Computed values

| compound | symmetry | case | functional | remark | ΔE_sub [eV] |
|---|---|---|---|---|---|
| As2 Au1 F12 | P-1 | Se substitutional on F (site 5 of 6), 1 of 24 replaced | LDA | doubtful: it includes the strain energy of another functional's geometry | 2.68 |
| Ba2AuSn3 | Fmmm | Pt substituting for Au, 1 in 4 | LDA | doubtful: it includes the strain energy of another functional's geometry | -0.19 |